Q: What does r2SCAN+rVV10 give for an orthorhombic CsBeBN<sub>2</sub>(100) slab (Pmc2<sub>1</sub>)?
A: The work function Φ is 1.5 eV.

Task: estimate the r²SCAN result for the (100) surface of Ra2Pt2SiP (P21).
Answer: work function Φ 1.7 eV

Task: estimate the r²SCAN result for a tetragonal LaNi<sub>2</sub>Si<sub>2</sub>(101) slab (I4/mmm) (non-spin-polarized).
Answer: work function Φ 4.6 eV

Task: estimate the r²SCAN result for the (01-11) surface of Er3Pt2 (P-3m1).
Answer: work function Φ 2.9 eV

Task: estimate the GGA-PBE result for a hexagonal close-packed rhenium(10-10) slab.
Answer: work function Φ 4.7 eV
When it is measured, the work function is 5.1 eV ((10-10) face, textured ribbon).

Q: What does r2SCAN+rVV10 give for the (111) surface of L12 Pt3Pb (Pm-3m)?
A: The work function Φ is 4.8 eV.

Q: What does GGA-PBE give for an orthorhombic ReOs(001) slab (Pmma)?
A: The work function Φ is 4.9 eV.

Q: What does r²SCAN give for the (112) surface of ThNi2B2C (I4/mmm) (no spin)?
A: The work function Φ is 3.6 eV.

Task: estimate the r²SCAN result for an orthorhombic Sc<sub>2</sub>Au(010) slab (Pnma).
Answer: work function Φ 3.6 eV

Task: estimate the GGA-PBE result for a hexagonal SrAgAs(10-12) slab (P6<sub>3</sub>/mmc).
Answer: work function Φ 3.4 eV

Q: What does GGA-PBE give for the (103) surface of BaAg2Ge2 (I4/mmm)?
A: The work function Φ is 3.4 eV.

Task: estimate the r2SCAN+rVV10 result for a trigonal Pd<sub>3</sub>Pb<sub>4</sub>(0001) slab (P-3m1).
Answer: work function Φ 4.1 eV

Q: What does r²SCAN give for the (110) surface of BaAl2 (Fd-3m)?
A: The work function Φ is 2.9 eV.

Q: What does r²SCAN give for the (001) surface of Mg10Pd11Au2 (I4/mmm)?
A: The work function Φ is 4.9 eV.

Q: What does GGA-PBE give for a tetragonal LiNi<sub>2</sub>P<sub>2</sub>(103) slab (I4/mmm) (non-spin-polarized)?
A: The work function Φ is 4.5 eV.

Task: estimate the r2SCAN+rVV10 result for an orthorhombic NaZr<sub>2</sub>Pt<sub>3</sub>(010) slab (Cmcm).
Answer: work function Φ 2.5 eV

Q: What does GGA-PBE give for a cubic BaHg(211) slab (Pm-3m)?
A: The work function Φ is 2.5 eV.

Q: What does r²SCAN give for the (01-12) surface of CuGaAl (R-3m)?
A: The work function Φ is 4.5 eV.

Q: What does r2SCAN+rVV10 give for an orthorhombic TiAsTe(011) slab (Immm)?
A: The work function Φ is 5.0 eV.

Task: estimate the GGA-PBE result for a trigonal ScZr<sub>2</sub>W<sub>6</sub>(0001) slab (P-3m1) (alternative termination).
Answer: work function Φ 3.0 eV

Task: estimate the r²SCAN result for an orthorhombic Nb<sub>2</sub>HSe<sub>4</sub>(100) slab (Pmma).
Answer: work function Φ 5.6 eV

Task: estimate the GGA-PBE result for a cubic HfOs(110) slab (Pm-3m).
Answer: work function Φ 4.5 eV

Task: estimate the GGA-PBE result for the (112) surface of TiSb2 (I4/mcm).
Answer: work function Φ 4.3 eV

Q: What does r2SCAN+rVV10 give for an orthorhombic BaSr<sub>2</sub>Pt<sub>3</sub>(010) slab (Cmcm)?
A: The work function Φ is 2.1 eV.